DFT results

amorphous In-Zn oxide (In:Zn = 1:1), O atom (bonded to 4 In; 2.86 Å from the defect) at interstitial H (charge -1; as H on metal; nearest metals In at 1.8 Å, Zn at 2.3 Å, Zn at 2.7 Å, Zn at 2.9 Å and Zn at 3.0 Å) by HSE06 on r2SCAN geometries (remark: such values missed their lab check; a learned potential made the glass; usually not the lowest form at this charge; includes a lasting rearrangement of the glass) → quadrupole coupling C_Q of ¹⁷O 1.40 MHz